Crystal  Space group  Functional  N(E$_{F}$) [per eV per atom]
Y2Ta4Al3C3  C2/c  DFT-r2SCAN  0.43
AgZn6Al3  P-3m1  DFT-r2SCAN  0.25
La4Cu3Au  Pmm2  DFT-r2SCAN  0.74
La$_{5}$Rh$_{2}$Ag$_{2}$ intermetallic  Cmce  DFT-r2SCAN  1.05
Pt2BiTe  P-6m2  DFT-r2SCAN  0.57
Y$_{4}$NiIr$_{3}$ intermetallic  Pmmm  DFT-r2SCAN  0.42
Co$_{2}$YGeN  Cmcm  DFT-r2SCAN  0.47
Na3CePa2Se6  C2/m  r²SCAN+rVV10  0.31